DFT results

Mg3Zn3S2Se4 (P3m1), at 1 GPa; WC; mh* (harmonic average over directions) 0.425 m_e
VPO5 (P42/mbc); r²SCAN; mh* (harmonic average over directions) 4.394 m_e
CO2 phase III; PBEsol+D3(BJ); mh* (harmonic average over directions) 3.169 m_e
calcium bismuth oxide CaBi2O6 (P-31m), +1% biaxial strain in the (10-10) plane, other dimensions held; GGA-PBEsol (remark: doubtful); mh* (harmonic average over directions) 3.596 m_e
GeSi13 (Cm), +1.6% uniaxial strain along [010], other dimensions held; GGA-PBEsol; mh* (harmonic average over directions) 0.224 m_e; strain-induced change in total energy 2.839 meV atom⁻¹; applied uniaxial stress (σ > 0 for tension) 2.785 GPa
Cd3Al2S5Se (R3); AK13; mh* (harmonic average over directions) 2.242 m_e
C9H8ClNO3 (P-1), at 6 GPa; rVV10 (remark: doubtful: the cell isn't fully relaxed); mh* (harmonic average over directions) 3.961 m_e
gallium fluoride Ga2F3 (C2/m), at 16 GPa; GLLB-SC; mh* (harmonic average over directions) 1.050 m_e
HfTi2SnS8 (P3m1), at 1 GPa; r2SCAN+D3(BJ); mh* (harmonic average over directions) 0.904 m_e
GeH3BCl5PSi (P21/m), at 1 GPa; LDA; mh* (harmonic average over directions) 1.312 m_e
Sn2S3Se (P3m1); rev-vdW-DF2; mh* (harmonic average over directions) 0.441 m_e
CaB4O7 (Cmcm); mBJ; mh* (harmonic average over directions) 3.402 m_e
C2HgN2Se2 (C2/m), at 2 GPa; TM; mh* (harmonic average over directions) 0.911 m_e
MgPb3TeS2Se (P1), at 1.5 GPa; GGA-PBEsol (remark: doubtful: the gap is so narrow that the bands may be inverted); mh* (harmonic average over directions) 0.217 m_e
Ga3AlSe3S (P3m1); SCAN+rVV10; mh* (harmonic average over directions) 0.638 m_e
C6H5BrN2 (P-1), at 4 GPa; HISS+SOC (remark: doubtful); mh* (harmonic average over directions) 4.936 m_e